Simulation summary

At the DFT-PBEsol level, neutral selenium on the tellurium site in Cd3HgSe3Te [P3m1] (vs. pure elements, 32 atoms/cell) shows a defect formation energy of -0.27 eV.
At the MS-B86bl level, a neutral vacant nickel site (next to 8 Mg and 6 Ni) in Mg3ScNi4 [P4/mmm] (vs. pure elements, 32 atoms/cell) (remark: doubtful: it includes the strain energy of another functional's geometry) shows a defect formation energy of 0.50 eV.
At the hybrid DFT (HSE06) level, a neutral Si vacancy (site 1 of 5) in Zr2Ti6Si7Ge [Cm] (32-atom cell, from the pure elements) (remark: doubtful: it includes the strain energy of another functional's geometry) shows a defect formation energy of 2.95 eV.
According to HISS, NaMg2InSe4(100) surface [I-42m] (thickness t = 12.5 Å) has an ionization potential of 6.47 eV.
According to mBEEF, Cu2SiS3(100) surface [Cmc2_1] (thickness t = 10.8 Å) has an ionization potential of 5.43 eV.
At the HSE12 level, the (001) surface of LuNbO4 [C2/m] (13.5 Å film) shows a theoretical band gap of 5.28 eV.
At the DFT (r2SCAN) level, V substituting for W in WSi4C5 [R3m] (1 in 4) shows a near-Fermi-level density of states (DOS, window half-width ≈ 0.4 eV) of 0.204 states/eV per atom.
According to DFT (r2SCAN), BeCd3TeSe3 [R3m] has a formation energy per atom of -0.68 eV per atom.
At the PET-MAD-S 1.6 (machine-learned potential) level, a neutral vacant cadmium site (site 1 of 2) in ordered Cd0.6Zn0.4S [Imm2] (vs. pure elements, 30 atoms/cell) shows a defect formation energy of 4.26 eV.
At the hybrid DFT (HSE06) level, Cs2PaF7(001) surface [C2/c] (thickness t = 3.5 Å) shows a theoretical direct band gap of 6.754 eV.
According to BEEF-vdW, TaMoN [R3m] has a near-Fermi-level density of states (DOS, window half-width ≈ 0.2 eV) of 0.620 states/eV per atom and an average Fermi velocity of 3.579 10⁵ m/s.
At the hybrid DFT (HSE06) level, RbPbSbCl6 [P312] shows a theoretical maximum gap around the Fermi energy of 3.875 eV and a theoretical gap between the highest occupied and lowest unoccupied levels of 3.875 eV.
According to v2-sregTM, FeNbGe2 [P4/nmm] has a near-Fermi-level density of states (DOS, window half-width ≈ 0.2 eV) of 0.475 states/eV per atom, a near-EF spin polarization of -34.54 % and a largest on-site spin moment of 2.565 μB.
At the BEEF-vdW level, Sc6Ge2N [Fm-3m] shows a theoretical band gap of 0.00 eV.
At the DFT (r2SCAN) level, CdC2N2S2 [C2/c] shows a V/N of 19.0 Å^3/atom.
At the hybrid DFT (HSE06) level, diindium selenide [P2_1/m] shows a near-Fermi-level density of states (DOS, window half-width ≈ 0.4 eV) of 0.212 states/eV per atom.